Computed values

Q: What does r²SCAN+D3(BJ)-ATM give for arsenic on the sulfur site (3-fold site) in LaCuS2 (#14) (substituted fraction x = 1/16)?
A: The total magnetic moment per cell is 1 μ_B and the largest local spin magnetic moment μ_spin is 0.214 μ_B.

Task: estimate the PBEsol result for HfCoNiIn (#216) (remark: without LO-TO splitting).
Answer: ω_max(Γ) 200 cm^-1